{"formula": "hexagonal AlW2C", "sg": "P63/mmc", "case": "(10-10) biaxial strain, ε = -2.25%", "xc": "PET-MAD-S 1.6 (machine-learned potential)", "remark": "without LO-TO splitting", "top optical phonon [cm-1]": 646}
{"formula": "tetragonal Cd2Rb3Cl7", "sg": "I4/mmm", "xc": "hybrid DFT (HSE06)", "remark": "without LO-TO splitting", "top optical phonon [cm-1]": 232}
{"formula": "CoCu2", "sg": "P-62m", "xc": "DFT-PBEsol", "remark": "without LO-TO splitting", "top optical phonon [cm-1]": 273}
{"formula": "rhombohedral Ag2Ti2C", "sg": "R-3m", "xc": "DFT-PBEsol", "remark": "without LO-TO splitting", "top optical phonon [cm-1]": 685}
{"formula": "tetragonal Lu2Ba3Se6", "sg": "I4/mmm", "xc": "MACE-MPA-0 (machine-learned potential)", "remark": "without LO-TO splitting", "top optical phonon [cm-1]": 221}
{"formula": "rhombohedral AlYPAs", "sg": "R3m", "xc": "DFT (r2SCAN)", "remark": "without LO-TO splitting", "top optical phonon [cm-1]": 425}
{"formula": "Ga4AlAs3N2", "sg": "C2", "xc": "HISS", "remark": "without LO-TO splitting", "top optical phonon [cm-1]": 603}
{"formula": "BaTlS6I", "sg": "P-6m2", "xc": "DFT (r2SCAN)", "remark": "without LO-TO splitting", "top optical phonon [cm-1]": 643}